Computed values

Task: estimate the HSE06 result for a Ge substitutional on S (GeS) (site 1 of 2) in rhombohedral TaS2 (tantalum disulfide) [R-3m] (x_Ge = 25%).
Answer: N(E) within ~0.4 eV of EF 0.376 states/eV per atom

Task: estimate the HSE06 result for a neutral vacant Mo site (VMo) (site 4 of 5) in monoclinic WMo5C3 [Cm] (36-atom simulation cell).
Answer: N(E) within ~0.4 eV of EF 0.387 states/eV per atom

Task: estimate the r2SCAN result for the (010) face of monoclinic AcCN2F [P21/m] (thickness t = 6.2 Å).
Answer: E_vac − E_VBM 4.9 eV

Task: estimate the PBEsol result for the (001) face of tetragonal Fe2Al [I41/amd] (thickness t = 16.7 Å).
Answer: total magnetic moment per atom 1.4 Bohr magnetons per atom

Q: What does PBEsol give for a thin film exposing the (10-10) face of Y3PTe2 (approximately 11 Å thick, indexed in the unit cell of the ordered structure)?
A: The work function is 3.4 eV.

Q: What does WC give for the (101) face of tetragonal FeBi2 [I4/mcm] (thickness t = 10.9 Å)?
A: The N(E) within ~0.2 eV of EF is 0.921 states/eV per atom, the DOS spin polarization near EF is -41.35 % and the largest local magnetic moment (spin contribution) is 2.686 μB.

Q: What does r2SCAN give for rhombohedral CsOsF6 (cesium hexafluoroosmate(V)) [R-3m] (remark: doubtful: two programs disagree under PBEsol)?
A: The median photon energy of the optical transitions is 9.614 eV.

Q: What does MS1 give for an Ag substitutional on Ti (AgTi) in Ti2GaC MAX phase (on 1 of 16 sublattice sites) (remark: doubtful: it includes the strain energy of another functional's geometry)?
A: The ΔE_sub is 3.9 eV.

Q: What does rVV10 give for a 2D form of orthorhombic Mo2S3Te [Pmc21] (3-layer)?
A: The cleavage energy is 0.6 J m⁻².

Task: estimate the r2SCAN result for orthorhombic CrSbSe3 (chromium antimony triselenide) [Pnma].
Answer: cell parameter a 9.370 angstrom, cell parameter along the b axis 3.817 angstrom and c 13.56 angstrom

Q: What does r2SCAN+rVV10 give for LTO lanthanum cuprate?
A: The N(E) within ~0.4 eV of EF is 0.139 states/eV per atom.

Task: estimate the r2SCAN result for a Ni substitutional on Cr (NiCr) in rhombohedral Y2CrFe [R3m] (on 1 of 7 sublattice sites).
Answer: ΔE_sub -0.8 eV

Task: estimate the r2SCAN result for the (010) face of monoclinic BaSrCrO4 [P21/m] (thickness t = 11.5 Å).
Answer: E_vac − E_VBM 3.5 eV

Task: estimate the OFR2 result for the (100) face of tetragonal YbCuAs2 [P4/nmm] (thickness t = 9.7 Å).
Answer: N(E) within ~0.2 eV of EF 0.317 states/eV per atom

Task: estimate the HSE06 result for a Cd substitutional on Ga (CdGa) in hexagonal SrPtGa [P-6m2] (on 1 of 8 sublattice sites) (remark: doubtful: it includes the strain energy of another functional's geometry).
Answer: ΔE_sub 0.6 eV

Q: What does MS1 give for monoclinic BaSrCa2Au4In4 [C2/m]?
A: The N(E) within ~0.4 eV of EF is 0.551 states/eV per atom.